Computed values

According to r2SCAN, against HSE06's band edges, Ga on Ge's site in LiAgZnGeS4 in Pc has an acceptor transition level of the dopant relative to the valence-band maximum of 0.65 eV and a depth of the deepest CTL from the closest band edge of 0.65 eV.
At the r2SCAN+rVV10, against HSE06's band edges level, K on Ba's site in Ba2PtZrO6 in Fm-3m shows an acceptor transition level of the dopant relative to the valence-band maximum of 0.42 eV and a depth of the deepest CTL from the closest band edge of 0.42 eV.
At the r2SCAN, against HSE06's band edges level, the point defect As_Se in Ca₃PbSe₄ in P2/c shows an acceptor transition level of the dopant relative to the valence-band maximum of 0.79 eV.
According to r2SCAN+rVV10, against HSE06's band edges, the point defect Na_Sr in Sr₃TeSe₂ in P-3m1 has an acceptor transition level of the dopant relative to the valence-band maximum of 0.47 eV and a depth of the deepest CTL from the closest band edge of 0.47 eV.